Simulation summary

r2SCAN+rVV10 run on Ge5Si [P3m1], (11-20)-oriented surface, 8.1 Å film, hydrogen-capped finished: electron affinity = 3.37 eV
GGA-PBE run on WC-type NbN, (11-20)-oriented surface, 5.9 Å film finished: work function = 3.57 eV; vs observed: NbN (phase not stated): work function 3.92 eV
GGA-PBEsol run on Fe5Mn [P-3m1] finished: formation energy = 0.04 eV per atom
PBE+D3 run on Sn2CuAu, (10-10) film, about 8 Å thick, with Ag for the outermost Sn finished: work function = 4.35 eV
LDA run on cubic BAs [F-43m], (110) surface, 10.2 Å film (remark: doubtful: it includes the strain energy of another functional's geometry) finished: surface energy = 1.82 J/m²
LDA run on SiGeO4 [Pnc2], neutral Si vacancy, 24-atom cell finished: net spin moment of the cell = 4 μB, largest spin moment on one atom = 0.365 μB
PET-MAD-S 1.6 (machine-learned potential) run on Al2CuSiN4 [P-6m2] finished: volume = 9.9 Å³ per atom
LDA run on Hg3Mg2STe4 [Cm], neutral antisite S on the Te sublattice (site 2 of 4), 30-atom cell, from the pure elements finished: formation energy = -0.59 eV
GGA-PBEsol run on BaSe3 [P-421m], neutral native Se interstitial, 32-atom cell, Se-rich finished: formation energy = 1.53 eV
LDA run on BiSbSTe2 [C2/m], sheet, 1 layer finished: ionization energy = 5.34 eV
GGA-PBE run on L12 AgAu3 [Pm-3m] finished: density = 16.25 g/cm³, mean distance to the nearest neighbour = 2.933 Å, lattice constant a = 4.148 Å, mean distance from Au to its 12 nearest neighbours = 2.933 Å, mean distance from Ag to its 12 nearest neighbours = 2.933 Å
r²SCAN run on Ga2InAs3 [Imm2], (010)-oriented surface, 6.2 Å film (remark: doubtful: it includes the strain energy of another functional's geometry) finished: surface energy = 0.70 J/m²
GGA-PBE run on Al11Mn4 [P-1], Cr substitutional on Mn (site 1 of 2), 1 in 8 finished: lattice constant a = 5.019 Å, lattice constant b = 5.072 Å, lattice constant c = 8.801 Å, mean distance from the doped site to its 10 nearest neighbours = 2.632 Å, change in volume per atom = 0.760 %
r2SCAN+rVV10 run on MoWS4 [Pmmn], sheet, 2 layers finished: ionization energy = 5.60 eV
GGA-PBEsol run on Ni2Co [C2/m], (100)-oriented surface, 12.0 Å film finished: surface energy = 2.50 J/m²
GGA-PBEsol run on Zr2Si [I4/mcm], Ta substitutional on Zr, 25% Ta finished: lattice constant a = 6.431 Å, lattice constant c = 5.211 Å, mean distance from the doped site to its 15 nearest neighbours = 3.129 Å, change in volume per atom = -4.889 %